Simulation summary

IrPt6Pd (space group P4/mmm), neutral Pd vacancy, 32-atom cell, from the pure elements by DFT (PBEsol) -> E<sub>f</sub> 1.14 eV